Calculated properties

crystal & space group & case & functional & remark & WF [eV] \\
\hline
Al1 Ga1 Pt1 Sc1(010) & Cmc2$_{1}$ & 9.7-Å-thick slab & PBEsol & - & 3.6 \\
Ti2TaRu6Al3 & P-3m1 & (10-10) surface, 3.7 Å film & vdW-DF2 & - & 4.6 \\
Co4 Ni1 Pt1(110) & Pmm2 & 8.2-Å-thick slab & r2SCAN & - & 5.0 \\
Ag2 Ir1 Zn8(001) & Immm & 5.7-Å-thick slab & r2SCAN & - & 4.0 \\
Mo2Zn & - & (10-10) film, about 12 Å thick ({211} on the underlying cubic axes), with W for the outermost Mo & HSE06 & - & 4.0 \\
filled β-Mn-type Mo$_{3}$Pd$_{2}$N(001) & - & 8.5-Å-thick slab & PBEsol & - & 4.5 \\
Mo2 Ni1 Rh1(100) & I4/mmm & 5.6-Å-thick slab & rMS-RPBEl & - & 4.2 \\
Ir1 Se4 Sn1 & C2/m & two-dimensional structure, 2 monolayers & LDA & - & 5.8 \\
Pt1 Sb1 Se1(001) & P2$_{1}$3 & 9.5-Å-thick slab & SOGGA & - & 4.6 \\
Ag2 Au5 In3(001) & C2/c & 10.3-Å-thick slab & PBEsol & - & 4.6 \\
Ag1 Mn1 Sn1 Te3(100) & P2$_{1}$/m & 15.1-Å-thick slab & r2SCAN & - & 4.7 \\
Br1 In8 S11 & - & two-dimensional structure & TM & doubtful & 4.1 \\
Rh4 Sc5 Zr1(110) & P4/mmm & 9.0-Å-thick slab & PBEsol & - & 3.9 \\
Au4 In1 Sr1 Zn1 & - & (100) slab, around 7 angstroms thick, outermost gold swapped out for silver & r2SCAN & - & 4.0 \\
In1 Sb2 Zn2(10$\bar{1}$1) & P$\bar{3}$m1 & 13.4-Å-thick slab & TASK & - & 4.1 \\
Hf2 Mo1 Pd1(110) & Fm$\bar{3}$m & 4.6-Å-thick slab & mTASK & doubtful & 3.6 \\
As2 Nb5 Si1(100) & I4/mcm & 10.0-Å-thick slab & r2SCAN & - & 4.1 \\
AgCuAl & P21/m & (001) surface, 8.2 Å film & PBEsol & - & 4.1 \\
Ag1 Al4 Co2 Ni1(100) & Cmmm & 15.1-Å-thick slab & PBEsol & - & 4.1 \\
CaPdBi & - & (100) film, about 11 Å thick (on the ordered crystal's own axes) & LDA & - & 3.8 \\
Cu1 Ge2 La1(001) & Cmcm & 8.4-Å-thick slab & MVS & - & 3.8 \\
Ni8 Si2 Zn1(001) & Immm & 10.6-Å-thick slab & PBEsol & - & 5.1 \\
BaSrRhGe & R3m & (11-20) surface, 6.5 Å film & r²SCAN+SOC & - & 2.5 \\
Au1 Ca1 La1 Pd1 & - & (110) slab, around 10 angstroms thick, outermost gold swapped out for silver & SOGGA & - & 2.7 \\
C1 N1 Sc4(010) & C2/m & 8.1-Å-thick slab & r2SCAN & - & 3.1 \\
Ca1 P1 Pd2 Si1(100) & I4mm & 6.2-Å-thick slab & PBEsol & - & 4.1 \\
Al2 H2 Sr1(11$\bar{2}$0) & P$\bar{3}$m1 & 13.5-Å-thick slab & LDA & - & 3.9 \\
Mg2 Pt1(101) & I4/mcm & 14.7-Å-thick slab & HSE06 & - & 3.8 \\
Mo2 Nb2 Zr1 & - & (001) slab, film thickness ~9 Å, plane indexed on the ordered lattice, Ta replacing the outermost Mo atoms & HSEsol & - & 4.9 \\
Cu2 Sn3(0001) & R$\bar{3}$c & 10.5-Å-thick slab & HSE06 & - & 4.2 \\
VPd2NiGe2 & P-4m2 & (001) surface, 19.9 Å film & PBEsol & - & 4.7 \\
In1 Te1 Zr1(100) & I4/mmm & 4.0-Å-thick slab & r²SCAN+SOC & - & 4.2 \\